| Crystal | Space group | Theory | Formation energy [eV atom⁻¹] |
|---|---|---|---|
| K₅RbCl₆ | C2/m | r²SCAN+rVV10 | -2.3 |